Calculated properties

formula  symmetry  case  method  remark  result  measured
rhombohedral TlCrF₆  R3̄  -  SevenNet-0 (machine-learned potential)  -  single-crystal elastic constant C44 29.57 GPa; Poisson's ratio νH in the Hill approximation 0.061; polycrystalline longitudinal elastic wave velocity vl 2.861 km/s; polycrystalline shear wave velocity 1.957 km/s; Debye temperature (elastic) 252.6 K  -
tetragonal Sc₂Ni₉Ga  P4/mmm  -  r2SCAN meta-GGA  doubtful  single-crystal elastic constant C44 114.5 GPa; Poisson's ratio νH in the Hill approximation 0.296; polycrystalline longitudinal elastic wave velocity vl 5.957 km/s; polycrystalline shear wave velocity 3.207 km/s; Debye temperature (elastic) 466.2 K  -
HgMn6S7  I-4m2  -  MACE-MPA-0 (machine-learned potential)  -  single-crystal elastic constant C44 14.92 GPa; Poisson's ratio νH in the Hill approximation 0.374; polycrystalline longitudinal elastic wave velocity vl 3.497 km/s; polycrystalline shear wave velocity 1.567 km/s; Debye temperature (elastic) 184.8 K  -
hexagonal CoPtFe₆  P6̄m2  -  EAM (force field)  not the ground state  single-crystal elastic constant C44 41.49 GPa; Poisson's ratio νH in the Hill approximation 0.408; polycrystalline longitudinal elastic wave velocity vl 4.207 km/s; polycrystalline shear wave velocity 1.658 km/s; Debye temperature (elastic) 247.1 K  -
ScInSe2  R-3m  on the lattice of DyInSe2  DFT (PBEsol)  -  single-crystal elastic constant C44 22.14 GPa; Poisson's ratio νH in the Hill approximation 0.225; polycrystalline longitudinal elastic wave velocity vl 3.498 km/s; polycrystalline shear wave velocity 2.083 km/s; Debye temperature (elastic) 229.3 K  -
rhombohedral Al₇P₂BiSb₄  R3m  -  PET-OMat-S (machine-learned potential)  -  single-crystal elastic constant C44 25.97 GPa; Poisson's ratio νH in the Hill approximation 0.266; polycrystalline longitudinal elastic wave velocity vl 4.749 km/s; polycrystalline shear wave velocity 2.681 km/s; Debye temperature (elastic) 293.1 K  -
SnGeSc4S8  R3m  -  PET-MAD-S 1.6 (machine-learned potential)  -  single-crystal elastic constant C44 11.16 GPa; Poisson's ratio νH in the Hill approximation 0.366; polycrystalline longitudinal elastic wave velocity vl 5.199 km/s; polycrystalline shear wave velocity 2.393 km/s; Debye temperature (elastic) 281.3 K  -
Ni5CuIn4  P4/mmm  -  MACE-MPA-0 (machine-learned potential)  -  single-crystal elastic constant C44 65.43 GPa; Poisson's ratio νH in the Hill approximation 0.360  -
tetragonal CeIrAl₄Ga₂  P4/mmm  -  PET-OMat-S (machine-learned potential)  -  single-crystal elastic constant C44 60.11 GPa; Poisson's ratio νH in the Hill approximation 0.252; polycrystalline longitudinal elastic wave velocity vl 4.979 km/s; polycrystalline shear wave velocity 2.866 km/s; Debye temperature (elastic) 356.7 K  -
hexagonal ZnAgSb  P6₃mc  -  SevenNet-0 (machine-learned potential)  doubtful: it relaxed to a cell whose proportions differ from the given one's by over 8%  single-crystal elastic constant C44 10.46 GPa; Poisson's ratio νH in the Hill approximation 0.423; polycrystalline longitudinal elastic wave velocity vl 3.042 km/s; polycrystalline shear wave velocity 1.113 km/s; Debye temperature (elastic) 132.6 K  -
Ti5BSn3  P63/mcm  -  SevenNet-0 (machine-learned potential)  -  single-crystal elastic constant C44 50.85 GPa; Poisson's ratio νH in the Hill approximation 0.320; polycrystalline longitudinal elastic wave velocity vl 5.236 km/s; polycrystalline shear wave velocity 2.697 km/s; Debye temperature (elastic) 347.3 K  -
tetragonal magnesium orthogermanate  I4̄2d  -  SevenNet-l3i5 (machine-learned potential)  -  single-crystal elastic constant C44 60.23 GPa; Poisson's ratio νH in the Hill approximation 0.320  -
β-cristobalite-type GeO2  I-42d  -  MACE-MPA-0 (machine-learned potential)  -  single-crystal elastic constant C44 18.33 GPa; Poisson's ratio νH in the Hill approximation 0.204; polycrystalline longitudinal elastic wave velocity vl 3.926 km/s; polycrystalline shear wave velocity 2.395 km/s; Debye temperature (elastic) 305.7 K  GeO2 (amorphous, vitreous): Poisson's ratio = 0.197 (298 K); GeO2 (rutile, P42/mnm): longitudinal speed of sound = 8.56 km/s (293 K, Hill average of single-crystal elastic constants, ultrasonic pulse), transverse speed of sound = 4.85 km/s (polycrystal); GeO2 (tetragonal, P42/mnm): Debye temperature = 870 K
tetragonal Ba₂Ca₂SbBiSe  I4mm  -  PET-MAD-S 1.6 (machine-learned potential)  -  single-crystal elastic constant C44 12.87 GPa; Poisson's ratio νH in the Hill approximation 0.243; polycrystalline longitudinal elastic wave velocity vl 3.646 km/s; polycrystalline shear wave velocity 2.125 km/s; Debye temperature (elastic) 208.9 K  -
tetragonal Sc₅Mn₄Cu  P4/mmm  -  SevenNet-0 (machine-learned potential)  -  single-crystal elastic constant C44 16.22 GPa; Poisson's ratio νH in the Hill approximation 0.371; polycrystalline longitudinal elastic wave velocity vl 3.993 km/s; polycrystalline shear wave velocity 1.808 km/s; Debye temperature (elastic) 238.8 K  -
trigonal SrRuTeO₆  P312  -  MACE-MPA-0+D3(BJ) (machine-learned potential)  -  single-crystal elastic constant C44 36.77 GPa; Poisson's ratio νH in the Hill approximation 0.307; polycrystalline longitudinal elastic wave velocity vl 5.125 km/s; polycrystalline shear wave velocity 2.706 km/s; Debye temperature (elastic) 369.9 K  -